1. Ca2 Mg1 O3 (P3̄m1): DFT-r2SCAN elastic constant C13 68.51 GPa, elastic constant C33 263.8 GPa, elastic constant C44 89.85 GPa, Poisson's ratio (Hill average) 0.236, longitudinal speed of sound in a polycrystal 8.360 km/s, transverse speed of sound in a polycrystal 4.916 km/s
2. Sr2MgS3 (P-3m1): WC elastic constant C13 38.82 GPa, elastic constant C33 100.9 GPa, elastic constant C44 43.21 GPa, Poisson's ratio (Hill average) 0.253, longitudinal speed of sound in a polycrystal 5.501 km/s, transverse speed of sound in a polycrystal 3.164 km/s
3. Cr1 Pt3 Si4 Y2 (P4̄m2): DFT-PBEsol elastic constant C13 134.8 GPa, elastic constant C33 225.1 GPa, elastic constant C44 73.67 GPa, largest spin moment on one atom 2.058 μB, Poisson's ratio (Hill average) 0.327, longitudinal speed of sound in a polycrystal 5.155 km/s
4. GaAlS2 (P-6m2): r2SCAN+D3(BJ) elastic constant C13 9.79 GPa, elastic constant C33 34.28 GPa, elastic constant C44 10.53 GPa, Poisson's ratio (Hill average) 0.237
5. Co2 Sb2 Y1 (I4/mmm): DFT (LDA) elastic constant C13 101.2 GPa, elastic constant C33 186.9 GPa, elastic constant C44 44.96 GPa, largest spin moment on one atom 0.643 μB, magnetocrystalline anisotropy (positive for an easy axis) 0.058 meV/atom, magnetocrystalline anisotropy per volume (positive for an easy axis) 0.515 MJ/m³
6. Bi2 C1 N2 O2 (P3̄m1): DFT-r2SCAN elastic constant C13 88.92 GPa, elastic constant C33 173.9 GPa, elastic constant C44 16.36 GPa, Poisson's ratio (Hill average) 0.390, longitudinal speed of sound in a polycrystal 4.330 km/s, transverse speed of sound in a polycrystal 1.841 km/s
7. In1 O3 Sn1 (P3̄1m): DFT-PBEsol elastic constant C13 56.05 GPa, elastic constant C33 111.7 GPa, elastic constant C44 16.02 GPa, Poisson's ratio (Hill average) 0.351, longitudinal speed of sound in a polycrystal 4.773 km/s, transverse speed of sound in a polycrystal 2.286 km/s
8. As2 B5 P1 Sb2 (I4̄m2): DFT-PBEsol elastic constant C13 70.30 GPa, elastic constant C33 249.2 GPa, elastic constant C44 126.7 GPa, Poisson's ratio (Hill average) 0.168, Vickers hardness (empirical estimate) 16.55 GPa, longitudinal speed of sound in a polycrystal 7.154 km/s
9. ordered Mg₀.₅Zn₀.₅Se₀.₂₅Te₀.₇₅ (P4̄m2): DFT-PBEsol elastic constant C13 37.94 GPa, elastic constant C33 62.97 GPa, elastic constant C44 18.83 GPa, median energy of the optical transitions 4.730 eV, Poisson's ratio (Hill average) 0.341, longitudinal speed of sound in a polycrystal 3.807 km/s
10. MgScAg2 (P4/mmm), on the lattice of MgYAg2: DFT-PBEsol elastic constant C13 37.08 GPa, elastic constant C33 66.68 GPa, elastic constant C44 31.62 GPa, Poisson's ratio (Hill average) 0.281, longitudinal speed of sound in a polycrystal 3.664 km/s, transverse speed of sound in a polycrystal 2.023 km/s
11. Fe2 In1 N1 (P6₃/mmc): DFT-PBEsol elastic constant C13 110.3 GPa, elastic constant C33 278.9 GPa, elastic constant C44 69.85 GPa, largest spin moment on one atom 0.845 μB, Poisson's ratio (Hill average) 0.305, longitudinal speed of sound in a polycrystal 5.842 km/s
12. 1T-NbSe₂: DFT (LDA) elastic constant C13 22.15 GPa, elastic constant C33 67.55 GPa, elastic constant C44 25.59 GPa, Poisson's ratio (Hill average) 0.218